DFT results

Within PET-OMat-S (machine-learned potential), FeMn3Pd2 (P4/mmm, tetragonal) (remark: doubtful: it relaxed to a cell whose proportions differ from the given one's by over 8%) is found to have a volume of 14.0 Å3/atom.
CoGaNiPt (P4/nmm, tetragonal) was studied in MACE-MPA-0 (machine-learned potential), where its volume equals 13.0 Å3/atom.